Calculated properties

With r2SCAN+rVV10, we obtain for LaCrTe3 in Pnma an average net Bader charge per La atom of 1.71 e, an average net Bader charge per Cr atom of 1.00 e and an average net Bader charge per Te atom of -0.90 e.
Calculations on CuMnNiSe3 in P2_1/m with r2SCAN+rVV10 yield an average net Bader charge per Cu atom of 0.37 e, an average net Bader charge per Ni atom of 0.26 e, an average net Bader charge per Mn atom of 1.04 e and an average net Bader charge per Se atom of -0.56 e.
With r2SCAN+rVV10, we obtain for C10H18BF3NO3PS in P-1 an average net Bader charge per C atom of -0.06 e, an average net Bader charge per H atom of 0.07 e, an average net Bader charge per B atom of 1.85 e, an average net Bader charge per P atom of 1.72 e, an average net Bader charge per O atom of -1.40 e and an average net Bader charge per N atom of -1.58 e.
Calculations on AgBa2Ga3Ge4 in P-4m2 with DFT (r2SCAN) yield an average net Bader charge per Ba atom of 1.27 e, an average net Bader charge per Ag atom of -0.30 e, an average net Bader charge per Ga atom of 0.04 e and an average net Bader charge per Ge atom of -0.59 e.
Calculations on GaPt6W in P4/mmm with DFT (r2SCAN) yield an average net Bader charge per W atom of 1.42 e, an average net Bader charge per Pt atom of -0.39 e and an average net Bader charge per Ga atom of 0.91 e.
With DFT (r2SCAN), we obtain for N3S3Ti4Zr2 in C2/c an average net Bader charge per Zr atom of 1.80 e, an average net Bader charge per Ti atom of 1.57 e, an average net Bader charge per N atom of -1.94 e and an average net Bader charge per S atom of -1.36 e.
With DFT (r2SCAN), we obtain for Pd5Sn3Sr in Cmcm an average net Bader charge per Sr atom of 1.46 e, an average net Bader charge per Pd atom of -0.55 e and an average net Bader charge per Sn atom of 0.42 e.
Calculations on AlNi3Ti2 in Cmmm with DFT (r2SCAN) yield an average net Bader charge per Ti atom of 1.40 e, an average net Bader charge per Ni atom of -1.37 e and an average net Bader charge per Al atom of 1.31 e.
With DFT (r2SCAN), we obtain for CaLa2Ru in R3m an average net Bader charge per Ca atom of 0.13 e, an average net Bader charge per La atom of 0.82 e and an average net Bader charge per Ru atom of -1.77 e.
Calculations on CoFr4O4 in C2/m with r2SCAN+U+rVV10 yield an average net Bader charge per Fr atom of 0.82 e, an average net Bader charge per Co atom of 1.47 e and an average net Bader charge per O atom of -1.18 e.
Calculations on BC3K2N3 in Fdd2 with DFT (r2SCAN) yield an average net Bader charge per K atom of 0.87 e, an average net Bader charge per B atom of 1.73 e, an average net Bader charge per C atom of 0.32 e and an average net Bader charge per N atom of -1.48 e.
With DFT (r2SCAN), we obtain for Li4MoO5 in P-1 an average net Bader charge per Li atom of 0.90 e, an average net Bader charge per Mo atom of 2.83 e and an average net Bader charge per O atom of -1.29 e.
Calculations on Cu2Mn3O8 in C2 with r2SCAN+U yield an average net Bader charge per Cu atom of 1.28 e, an average net Bader charge per Mn atom of 2.00 e and an average net Bader charge per O atom of -1.07 e.
With DFT (r2SCAN), we obtain for CoGaPtZn in F-43m an average net Bader charge per Co atom of 0.14 e, an average net Bader charge per Pt atom of -1.22 e, an average net Bader charge per Zn atom of 0.49 e and an average net Bader charge per Ga atom of 0.59 e.
Calculations on CdCe2Pt2 in P4/mbm with DFT (r2SCAN) yield an average net Bader charge per Ce atom of 1.52 e, an average net Bader charge per Pt atom of -1.40 e and an average net Bader charge per Cd atom of -0.23 e.
Calculations on Ba2Ir7O18 in P-1 with DFT (r2SCAN) yield an average net Bader charge per Ba atom of 1.68 e, an average net Bader charge per Ir atom of 1.93 e and an average net Bader charge per O atom of -0.94 e.
Calculations on In2MgRh4Sc in P4/mmm with DFT (r2SCAN) yield an average net Bader charge per Sc atom of 1.60 e, an average net Bader charge per Mg atom of 1.60 e, an average net Bader charge per Rh atom of -1.04 e and an average net Bader charge per In atom of 0.48 e.
With r2SCAN+rVV10, we obtain for Ag3TaSe4 in P-43m an average net Bader charge per Ag atom of 0.27 e, an average net Bader charge per Ta atom of 1.73 e and an average net Bader charge per Se atom of -0.63 e.
With DFT (r2SCAN), we obtain for AuRh2Zn8 in C2/m an average net Bader charge per Rh atom of -0.73 e, an average net Bader charge per Au atom of -0.93 e and an average net Bader charge per Zn atom of 0.30 e.
With DFT (r2SCAN), we obtain for F6MgSr2 in I4/mmm an average net Bader charge per Sr atom of 1.73 e, an average net Bader charge per Mg atom of 1.78 e and an average net Bader charge per F atom of -0.87 e.
Calculations on F6Rb3Ti in P-1 with r2SCAN+U yield an average net Bader charge per Rb atom of 0.91 e, an average net Bader charge per Ti atom of 2.19 e and an average net Bader charge per F atom of -0.82 e.
Calculations on NiPSe3 in R-3 with r2SCAN+rVV10 yield an average net Bader charge per Ni atom of 0.68 e, an average net Bader charge per P atom of 0.38 e and an average net Bader charge per Se atom of -0.35 e.
With r2SCAN+rVV10, we obtain for BaLaCuTe3 in Pnma an average net Bader charge per Ba atom of 1.42 e, an average net Bader charge per La atom of 1.72 e, an average net Bader charge per Cu atom of 0.16 e and an average net Bader charge per Te atom of -1.10 e.
Calculations on F6MgSi in R-3 with DFT (r2SCAN) yield an average net Bader charge per Mg atom of 1.82 e, an average net Bader charge per Si atom of 3.43 e and an average net Bader charge per F atom of -0.87 e.